4H-carborundum (P6₃mc), complex formed by a H interstitial and vanadium replacing Si, 4H polytype, charge +1, spin 1/2, on the quasi-cubic site of Si, about C1 symmetry, nucleus: V with 1 H at 1.85 Å, 4 C at 1.89 to 2.19 Å and 3 Si at 2.55 to 2.62 Å, part of the defect and with the most spin
functional: DD-PBE0 on HSE06 geometries
remark: transition-metal guests' couplings missed their lab check; the orbital term is left out, and may be large
isotropic ⁵¹V hyperfine coupling a: -102 MHz
axial ⁵¹V hyperfine coupling b (A∥ = a + 2b): -85.0 MHz